Calculated properties

Cu2SnS2Te in Imm2, orthorhombic, under 12 GPa pressure by HSE06 => computed band gap 1.32 eV
delafossite CuInO2 in R-3m, +2.4% shear strain between [11-20] and [1-100] by HISS => computed band gap 2.66 eV
NbVAl6 in P4/mmm, tetragonal by r²SCAN => volume 15.1 Å³/atom
Zn5S2SeTe2 in C2/m by PET-OMat-S (machine-learned potential) => formation energy -0.34 eV/atom
GaAl3N3P in Amm2, orthorhombic by PBEsol => lattice constant a 3.294 Å, lattice constant b 6.708 Å, lattice constant c 9.232 Å, density 3.642 g/cm³, mean distance to the nearest neighbour 1.984 Å
SiSTe in R-3m, rhombohedral by rVV10 => volume 23.3 Å³/atom
PtAlSi in P4/nmm by PBEsol (remark: without LO-TO splitting) => highest zone-center phonon 342 cm-1
Hf2ZrS2Se4 in C2/m, monoclinic, -1% (001) biaxial strain by rVV10 => lowest optical phonon at the zone centre (negative if imaginary) 52.70 cm⁻¹